Computed values

1. bixbyite Y2O3, nitrogen–aluminum complex (N_O–Al_Y), charge +2, spin 1/2, on the Y site with 6 O at a mean 2.28 Å, about C1 symmetry, nucleus: Y with 6 O at 2.19 to 2.44 Å, 3.35 Å from the atom with the most spin: hybrid DFT (HSE06) (remark: the isotropic part lacks core polarization) ⁸⁹Y hyperfine A-tensor eigenvalue of smallest magnitude -4.98 MHz, ⁸⁹Y principal hyperfine coupling constant (intermediate in magnitude) -5.04 MHz, ⁸⁹Y HFC principal value (largest in magnitude) -7.49 MHz